First-principles data

CrVO3 in Cmcm by r²SCAN+U -> magnetic moment per atom 0.00 Bohr magnetons per atom
Cr$_{4}$O in C222 by r²SCAN -> magnetic moment per atom 0.00 Bohr magnetons per atom
Mn$_{5}$FeZn$_{2}$C$_{2}$ in P4/mmm by r²SCAN -> magnetic moment per atom 1.51 Bohr magnetons per atom
anti-Ruddlesden-Popper Ca$_{4}$Sb$_{2}$O in I4/mmm by r²SCAN+rVV10 -> magnetic moment per atom 0.00 Bohr magnetons per atom
BaLaFe$_{2}$O$_{6}$ in Fm-3m by r²SCAN -> magnetic moment per atom 0.00 Bohr magnetons per atom
Be$_{2}$CoS$_{3}$ in I-4m2 by r²SCANh -> magnetic moment per atom 0.00 Bohr magnetons per atom
Y$_{2}$Mn$_{2}$GaSi in P4mm by r²SCAN -> magnetic moment per atom 0.00 Bohr magnetons per atom
K2MnCl6 in Fm-3m by r²SCAN+U -> magnetic moment per atom 0.00 Bohr magnetons per atom
Ca$_{4}$Mn$_{4}$Si$_{3}$C in P4mm by r²SCAN -> magnetic moment per atom 0.00 Bohr magnetons per atom
HfCoNi in I4mm by r²SCAN (remark: the magnetic order is undecided) -> magnetic moment per atom 0.38 Bohr magnetons per atom
ThP in Fm-3m by r²SCAN -> magnetic moment per atom 0.00 Bohr magnetons per atom
MnNi$_{5}$Sb$_{2}$ in P4/nmm by PBE -> magnetic moment per atom 0.00 Bohr magnetons per atom
MnFe$_{6}$PtN$_{2}$ in P4/mmm by r²SCAN -> magnetic moment per atom 2.04 Bohr magnetons per atom
CuNi$_{3}$O$_{4}$ in P4/mmm by r²SCAN -> magnetic moment per atom 0.00 Bohr magnetons per atom